Calculated properties

With DFT (r2SCAN), we obtain for GaAl5P5As [Cm] (at 2 GPa) an a-axis lattice constant of 16.83 Å, a unit-cell edge length b of 3.869 Å, a lattice constant c of 7.738 Å, a calculated density of 2.942 g/cm^3, an avg. NN distance r_NN of 2.358 Å and a shortest bond length from Al to its first coordination sphere of 2.349 Å.

Calculations on Hf2MoFe [Fm-3m] with DFT (LDA) (remark: doubtful) yield an average v_F of 3.968 10⁵ m/s.

With MACE-MPA-0 (machine-learned potential), we obtain for ScSb2 [I4/mcm] (remark: without LO-TO splitting) a maximum zone-center phonon frequency (no LO-TO splitting) of 231 cm⁻¹.

With PET-OMat-S (machine-learned potential), we obtain for BaMoF6 [R-3] (remark: doubtful) a bulk modulus B_0 of 41 GPa.

With MGGAC, we obtain for ScTlGeF6 [P312] a calculated min. direct gap of 4.787 eV.

Calculations on LiLa2AuO2Te2 [P-4m2] with DFT (PBEsol) yield a bulk modulus B_0 of 67 GPa.

Calculations on Rh7In [Fm-3m] with DFT (r2SCAN) yield a mean atomic volume of 14.3 Å³/atom.

Calculations on Hf2CAs [P6_3/mmc] with DFT (PBEsol) yield a bulk modulus B_0 of 181 GPa.

Calculations on RbSbO2 [C2/c] with DFT (r2SCAN) yield a calculated density of 4.719 g/cm^3, an avg. NN distance r_NN of 2.188 Å, an a-axis lattice constant of 7.999 Å, a unit-cell edge length b of 9.013 Å, a lattice constant c of 5.586 Å and a lattice angle β of the conventional cell of 123.3 degrees.

Calculations on LaIrGa3 [I4mm] with N12 yield an electronic DOS in a window of about ±0.2 eV centered on the Fermi energy of 0.575 states/eV per atom.

With r2SCAN+D3(BJ), we obtain for CaMnAs [P4/nmm] (on the lattice of BaMnAs) (remark: doubtful: it relaxed to a cell whose proportions differ from the given one's by over 8%) a lowest q = 0 optical phonon frequency ν_opt (minus sign if imaginary) of 81.11 cm⁻¹.

Calculations on BePb2S3 [Immm] with DFT (r2SCAN) yield a lowest q = 0 optical phonon frequency ν_opt (minus sign if imaginary) of -273.1 cm⁻¹.

With DFT (r2SCAN), we obtain for ordered In0.75Al0.25As0.5Sb0.5 [Cmm2] (ε_[010] = +1%, uniaxial) a mean atomic volume of 30.3 Å³/atom.

Calculations on In2Ga2Se3S [Pm] with DFT (PBEsol) yield a highest Gamma-point phonon wavenumber of the calculated cell of 380.8 cm⁻¹ and a formation energy referenced to the P21/m phases of InGaS2 and InGaSe2 of 0.432 meV atom⁻¹.

With HSEsol, we obtain for La5Si2O12 [C2/m] an electronic DOS in a window of about ±0.4 eV centered on the Fermi energy of 0.345 states/eV per atom.

With DFT (r2SCAN), we obtain for ordered Mg0.5Zn0.5O [R3m] a mean atomic volume of 11.8 Å³/atom.